DFT results

rev-vdW-DF2 run on the reaction RhCp(CO)2* → RhCp(CO)* + CO* on Rh(211) precovered with 7.9 NH per nm², 1.78 nm² cell (remark: this method missed its lab check on clean surfaces' barriers; an adsorbate's ring lies on the surface, and has nearly left its metal; the barrier may be too high, as the path starts above the reactants' lowest state) finished: activation barrier from the adsorbed reactant = 1.02 eV